rutile SnO2 [P42/mnm], Au on Sn's site, charge -1, spin 1, about D2h symmetry by r2SCAN on HSE06 geometries (remark: the ground state is unsure) => net spin on all the Au atoms 0.97 electrons, net spin on all the O atoms 0.99 electrons, net spin on all the Sn atoms 0.04 electrons
cubic rhodium silicide (RhSi) [P2_13, No. 198], B20 structure, in tension along [100], other stresses relaxed by r²SCAN => Young's modulus (at small strain) 230 GPa
Ru(0001) fully covered with fcc-site H, C atom (in C12H33HfN4, which has no bond to the surface; bonded to 2 H, N and C; C-N 1.46 Å, C-C 1.51 Å) of reacted Hf(NEtMe)4 (turned into C12H33HfN4 (with H from the slab, with no bond to the surface)), coverage 0.63 per nm² by RPBE ΔSCF on r2SCAN+rVV10 geometries (remark: not checked against measurements; other products may be lower; the hole is probably overscreened in this small cell) => core-level C 1s binding-energy shift (relative to C bonded to 2 H, N and C in gaseous Hf(NEtMe)4, after adding the adsorbate-free surface's work function) 0.13 eV
tetragonal ordered Ga0.5Al0.5Sb [P-4m2, No. 115], Ni atom occupying a Ga lattice site (Ni_Ga), an ordered alloy by HSE (remark: may be too deep; a charge may not be stable; this method missed its lab check on levels) => zero phonon line (hole capture at charge -2) 0.89 eV, relaxation energy (hole capture at charge -2) 0.09 eV, mean phonon energy (hole capture at charge -2) 22 meV, lower bound on the Huang Rhys factor (hole capture at charge -2) 4.0, classical barrier to nonradiative capture (hole capture at charge -2) 1.80 eV, emission peak if radiative (hole capture at charge -2) 0.80 eV
orthorhombic hafnia (HfO2) [Pca2_1, No. 29], complex of a F atom occupying an O lattice site and a Zr atom occupying a Hf lattice site (F_O–Zr_Hf), in its lowest form at each charge by r²SCAN (remark: not checked against measurements) => lowest principal value of the elastic dipole (positive if it expands the crystal) (charge +1, Fermi level at the valence band top) -2.0 eV, middle principal value of the elastic dipole (positive if it expands the crystal) (charge +1, Fermi level at the valence band top) 2.5 eV, highest principal value of the elastic dipole (positive if it expands the crystal) (charge +1, Fermi level at the valence band top) 4.0 eV
rutile GeO2 [P42/mnm], Rh on Ge's site, charge -1 by r²SCAN (remark: such values missed their lab check) => initial-state O 1s binding-energy shift from the perfect crystal (mean over 4 atoms 2.0 Å from the defect's centre, the lower in value of 2 sorts there) -0.67 eV, initial-state O 1s binding-energy shift from the perfect crystal (mean over 2 atoms 2.0 Å from the defect's centre, the higher in value of 2 sorts there) -0.46 eV, initial-state Ge 2p binding-energy shift from the perfect crystal (mean over 2 atoms 2.9 Å from the defect's centre) -0.56 eV, initial-state O 1s binding-energy shift from the perfect crystal (mean over 4 atoms 3.3 Å from the defect's centre) -0.27 eV, initial-state Ge 2p binding-energy shift from the perfect crystal (mean over 3 atoms 3.4 Å from the defect's centre) -0.36 eV
amorphous InGaZnO4 (cooled at 3 K/ps), O atom (bonded to 1 In, 1 Ga and 1 Zn; 3.34 Å from the defect) at interstitial H (charge +1; as a hydroxyl; nearest metals Ga at 2.4 Å, Zn at 2.5 Å, In at 2.9 Å, Zn at 3.0 Å and Ga at 3.3 Å) by LAK on r2SCAN geometries (remark: such values missed their lab check; a learned potential made the glass) => quadrupole coupling C_Q of ¹⁷O 3.19 MHz
gas-phase protolysis Pt(CH3)2Cp(OH) + H2O → Pt(CH3)Cp(OH)2 + CH4 by ωB97X-D3(BJ) => reaction entropy at 298 K and 1 bar -20.5 J/(mol K), zero-point contribution to the reaction enthalpy 2.7 kJ/mol
Si–O bond-breaking reaction of HF with the aluminum silicate cluster SiF3-OAl(OH)2(H2O) in water, 3 further explicit waters, etchant at 1 mol/L, associative path by ωB97M-V/SMD//B3LYP-D4 (remark: this method missed its lab check; in ωB97M-V/SMD it lies below a neighboring minimum, so is no barrier from that side; includes the metal's uptake of water; the metal may hold too few waters; forms with a further bridge, which can be much lower, were left out) => Gibbs energy of the fourth transition state relative to the separated reactants (H transfer, 25 °C) -27.6 kJ/mol
2H-tungsten diselenide, complex of a Mo atom occupying a W lattice site and H at an interstitial site (Mo_W–H_i), 2H polytype, at the measured lattice, charge +1, atom: Mo with 6 Se at 2.52 to 2.53 Å, part of the defect by PBEsol ΔSCF on r2SCAN geometries (remark: such values missed their lab check, which had only other elements) => core-level Mo 3d binding-energy shift (relative to Mo on W's site at charge 0) 0.33 eV
bare (10-10) face of GaN, surface Ga atom (bonded to 3 N, and to O of the adsorbate; level with the adsorbate-free surface's top heavy atom) beside intact adsorbed acetylacetone (enol), coverage 1.01 per nm² by r2SCAN+rVV10 (remark: at best metastable, as a reacted form is lower) => shortest bond length Ga-N 1.86 Å, longest bond length Ga-N 1.95 Å, bond length Ga-O (to the adsorbate) 1.94 Å
amorphous indium gallium zinc oxide with an atomic ratio of In:Ga:Zn = 1:4:1, O atom (of a hydroxyl; neighbours Ga at 1.87 Å (which has 5 O), Ga at 1.98 Å (5 O); H at 0.964 Å; 0.96 Å from the defect) at interstitial H (charge +1; as a hydroxyl; nearest metals Ga at 2.5 Å, Ga at 2.5 Å, Ga at 2.8 Å, Ga at 2.8 Å and In at 3.0 Å) by LAK on r2SCAN geometries (remark: such values missed their lab check; a learned potential made the glass) => quadrupole coupling C_Q of ¹⁷O -7.10 MHz, field-gradient asymmetry η 0.40
α-cristobalite SiO2(101) with 4.9 single silanols per nm², C atom (in C7H9O3Ru; bonded to 3 H and C) of the adsorbed product of the step O-Ru(EtCp)* + O3 → O-Ru(EtCpO3)* (earlier: Ru(EtCp)(dmpd) binds at O-H and loses dmpd as Hdmpd; dmpd = 2,4-dimethylpentadienyl), coverage 0.61 per nm² by PBEsol ΔSCF on r2SCAN+rVV10 geometries (remark: its lab check passed, but had no case like this; the product may have lower forms) => core-level C 1s binding energy (from the vacuum level of the adsorbate-free surface, calibrated to one measured line) 289.87 eV
Ga2O3 in the amorphous phase, Ga atom (bonded to 4 O and 1 H; to 4 O without the defect; 1.83 Å from the defect) at interstitial H (charge -1; as H on metal; nearest metals Ga at 1.6 Å, Ga at 1.8 Å, Ga at 3.3 Å, Ga at 3.3 Å and Ga at 3.4 Å) by r²SCAN (remark: such values missed their lab check; a learned potential made the glass; usually not the lowest form at this charge) => quadrupole coupling C_Q of ⁷¹Ga -18.2 MHz, field-gradient asymmetry η 0.30
gaseous RuCl3(OH), name: trichloro(hydroxo)ruthenium by G0W0@ωB97X-D3(BJ)//ωB97X-D3(BJ) (remark: not checked against measurements) => binding energy of occupied level 1 (counted from the highest, with levels of like energy grouped) 9.8 eV, binding energy of occupied level 2 (counted from the highest, with levels of like energy grouped) 10.0 eV, binding energy of occupied level 3 (counted from the highest, with levels of like energy grouped) 11.5 eV, binding energy of occupied level 4 (counted from the highest, with levels of like energy grouped) 11.8 eV, binding energy of occupied level 5 (counted from the highest, with levels of like energy grouped) 12.2 eV, binding energy of occupied level 6 (counted from the highest, with levels of like energy grouped) 12.8 eV
monoclinic zirconium dioxide, complex of a Mg atom occupying a Zr lattice site and a N atom occupying an O lattice site (Mg_Zr–N_O), charge 0, spin 1/2, on the O site with 3 Zr at a mean 2.09 Å, about C1 symmetry, nucleus: Zr with 6 O at 2.05 to 2.31 Å and 1 N at 2.26 Å, 2.26 Å from the atom with the most spin by DD-PBE0 on HSE06 geometries (remark: the isotropic part is numerically unsure by about 3 MHz; the isotropic part lacks core polarization) => isotropic ⁹¹Zr hyperfine coupling a 13.7 MHz